Calculated properties

Calculations on the gas-phase dissociative electron attachment e⁻ + PH(NEtMe)2 → P(NEtMe)2⁻ + H with B2GP-PLYP-D3(BJ)//ωB97X-D3(BJ) (remark: not checked against measurements) yield a thermodynamic threshold (T = 0 K) of 2.64 eV. Calculations on the gas-phase dissociative ionization e⁻ + Mg(NH2)(NHtBu) → Mg(NHtBu) + NH2⁺ + 2 e⁻ with ωB97M-V//ωB97X-D3(BJ) (remark: not checked against measurements) yield a thermodynamic threshold (T = 0 K) of 14.81 eV. Calculations on the gas-phase ion-pair formation e⁻ + Hf(OMe)4(PMe3) → Hf(OMe)3(PMe3)⁺ + OCH3⁻ + e⁻ with B2GP-PLYP-D3(BJ)//ωB97X-D3(BJ) (remark: not checked against measurements) yield a thermodynamic threshold (T = 0 K) of 7.40 eV. Calculations on the gas-phase dissociative electron attachment e⁻ + MgCp2(NH3) → MgCp2⁻ + NH3 with B2GP-PLYP-D3(BJ)//ωB97X-D3(BJ) (remark: not checked against measurements) yield a thermodynamic threshold (T = 0 K) of 0.68 eV. Calculations on the gas-phase dissociative ionization e⁻ + PH2(hmds) → PH(hmds) + H⁺ + 2 e⁻ (hmds: bis(trimethylsilyl)amido) with r²SCAN-D4//ωB97X-D3(BJ) (remark: not checked against measurements) yield a thermodynamic threshold (T = 0 K) of 16.62 eV. Calculations on the gas-phase dissociative electron attachment e⁻ + Co(iPr-amd)2 → Co(iPr-amd)⁻ + iPr-amd (iPr-amd: N,N'-diisopropylacetamidinato) with PBE0-D3(BJ)//ωB97X-D3(BJ) (remark: not checked against measurements; a ground state's spin is unsure) yield a thermodynamic threshold (T = 0 K) of 3.73 eV. With CCSD(T)//ωB97X-D3(BJ), we obtain for the gas-phase ion-pair formation e⁻ + CuH(vtms) → Cu(vtms)⁺ (rearranged) + H⁻ + e⁻ (vtms: vinyltrimethylsilane) (remark: not checked against measurements) a thermodynamic threshold (T = 0 K) of 8.25 eV. With B2GP-PLYP-D3(BJ)//ωB97X-D3(BJ), we obtain for the gas-phase dissociative ionization e⁻ + V(NtBu)I3 → VI3⁺ + NtBu + 2 e⁻ (remark: not checked against measurements; the double hybrid and the other functionals disagree; spin-contaminated) a thermodynamic threshold (T = 0 K) of 13.55 eV. With CCSD(T)//ωB97X-D3(BJ), we obtain for the gas-phase dissociative ionization e⁻ + SnMe3(NCO) → SnMe3⁺ + NCO + 2 e⁻ (remark: not checked against measurements) a thermodynamic threshold (T = 0 K) of 10.64 eV. Calculations on the gas-phase dissociative ionization e⁻ + LaEt2(OH) → LaEt(OH)⁺ (rearranged) + C2H5 + 2 e⁻ with ωB97M-V//ωB97X-D3(BJ) (remark: not checked against measurements) yield a thermodynamic threshold (T = 0 K) of 7.32 eV. Calculations on the gas-phase ion-pair formation e⁻ + HfMe(NMe2) → HfMe⁻ + NMe2⁺ (rearranged) + e⁻ with PBE0-D3(BJ)//ωB97X-D3(BJ) (remark: not checked against measurements; the spin-orbit correction may lower a closed shell slightly too much) yield a thermodynamic threshold (T = 0 K) of 9.57 eV. Calculations on the gas-phase dissociative ionization e⁻ + AlMe(NMe2)2 → AlMe(NMe2) + NMe2⁺ (rearranged) + 2 e⁻ with B2GP-PLYP-D3(BJ)//ωB97X-D3(BJ) (remark: not checked against measurements) yield a thermodynamic threshold (T = 0 K) of 9.65 eV. With r²SCAN-D4//ωB97X-D3(BJ), we obtain for the electron-induced heterolytic cleavage MgCl(NiPr2) → Mg(NiPr2)⁺ + Cl⁻ with isomerization of the cation in the gas phase (remark: not checked against measurements) a thermodynamic threshold (T = 0 K) of 7.80 eV. Calculations on the gas-phase dissociative ionization e⁻ + LaPhCl2 → LaCl2⁺ + Ph + 2 e⁻ with ωB97M-V//ωB97X-D3(BJ) (remark: not checked against measurements) yield a thermodynamic threshold (T = 0 K) of 9.34 eV. With B2GP-PLYP-D3(BJ)//ωB97X-D3(BJ), we obtain for the gas-phase ion-pair formation e⁻ + Co(vtms)(CO)(NO) → Co(vtms)(CO)⁺ + NO⁻ + e⁻ (vtms: vinyltrimethylsilane) (remark: not checked against measurements) a thermodynamic threshold (T = 0 K) of 7.52 eV. With CCSD(T)//ωB97X-D3(BJ), we obtain for the gas-phase dissociative ionization e⁻ + SnHEt3 → SnHEt2 + C2H5⁺ + 2 e⁻ (remark: not checked against measurements) a thermodynamic threshold (T = 0 K) of 10.89 eV. Calculations on the gas-phase dissociative ionization e⁻ + NbPhF4 → NbF4 + Ph⁺ + 2 e⁻ with r²SCAN-D4//ωB97X-D3(BJ) (remark: not checked against measurements) yield a thermodynamic threshold (T = 0 K) of 11.04 eV. Calculations on the gas-phase ion-pair formation e⁻ + SbH(tBu)2 → Sb(tBu)2⁺ + H⁻ + e⁻ with CCSD(T)//ωB97X-D3(BJ) (remark: not checked against measurements) yield a thermodynamic threshold (T = 0 K) of 9.16 eV. Calculations on the gas-phase dissociative electron attachment e⁻ + Te(NEt2)(OH) → Te(OH) + NEt2⁻ with ωB97M-V//ωB97X-D3(BJ) (remark: not checked against measurements) yield a thermodynamic threshold (T = 0 K) of 1.26 eV. With B2GP-PLYP-D3(BJ)//ωB97X-D3(BJ), we obtain for the polar dissociation of gaseous AsH2(NiPr2) under electron impact (negative ion: AsH2⁻, positive ion: rearranged NiPr2⁺) (remark: not checked against measurements) a thermodynamic threshold (T = 0 K) of 5.65 eV. Calculations on the gas-phase dissociative ionization e⁻ + AlBr3(py) → AlBr2(py) + Br⁺ + 2 e⁻ (py: pyridine) with CCSD(T)//ωB97X-D3(BJ) (remark: not checked against measurements) yield a thermodynamic threshold (T = 0 K) of 16.25 eV. With B2GP-PLYP-D3(BJ)//ωB97X-D3(BJ), we obtain for the gas-phase dissociative ionization e⁻ + VCl3(OSiMe3) → VCl3 + OSiMe3⁺ (rearranged) + 2 e⁻ (remark: not checked against measurements) a thermodynamic threshold (T = 0 K) of 10.32 eV. Calculations on the gas-phase dissociative electron attachment e⁻ + Nb(O)Et3 → Nb(O)Et2⁻ (rearranged) + C2H5 with PBE0-D3(BJ)//ωB97X-D3(BJ) (remark: not checked against measurements; a ground state's spin is unsure) yield a thermodynamic threshold (T = 0 K) of 2.05 eV. Calculations on the gas-phase dissociative ionization e⁻ + CoCp(PMe3) → CoCp⁺ + PMe3 + 2 e⁻ with PBE0-D3(BJ)//ωB97X-D3(BJ) (remark: not checked against measurements) yield a thermodynamic threshold (T = 0 K) of 8.66 eV.